First-principles data

Task: estimate the PBEsol ΔSCF on r²SCAN+rVV10 geometries result for a surface Ti atom (bonded to 9 Si, and to N of the adsorbate; 2.1 Å below the adsorbate-free surface's top heavy atom) beside reacted NF3 (split into N (on Si and Ti), F (on Si) and 2 × F (on Ti)) on clean C54-TiSi₂(001) (coverage 0.64 × 10¹⁴ cm⁻²) (remark: its lab check passed, but had no case like this; the thin slab distorts; the surface is metastable, as it has a lower form; its calibration, in a metal, may not carry over; other products may be lower).
Answer: core-level Ti 2p3/2 binding energy (from the Fermi level, calibrated to one measured line) 453.65 eV

Q: What does RPBE ΔSCF on r²SCAN+rVV10 geometries give for a surface Ti atom (bonded to 5 N, and to I of the adsorbate; level with the adsorbate-free surface's top heavy atom; one of 2 alike) beside intact adsorbed SiH2I2 on bare TiN(100) (coverage 0.86 per nm²) (remark: its lab check passed, but had no case like this; partly dissociated, with a bond stretched by over 18%; its calibration, in a metal, may not carry over)?
A: The core-level Ti 2p3/2 binding energy (from the Fermi level, calibrated to one measured line) is 454.96 eV.